{"formula": "NbFePd6", "sg": "#123", "xc": "r2SCAN", "ρλ figure of merit along the worst transport axis [×10⁻¹⁶ Ω m²]": 38.0}
{"formula": "Mg3GaAl", "sg": "#71", "xc": "r2SCAN", "ρλ figure of merit along the worst transport axis [×10⁻¹⁶ Ω m²]": 21.3}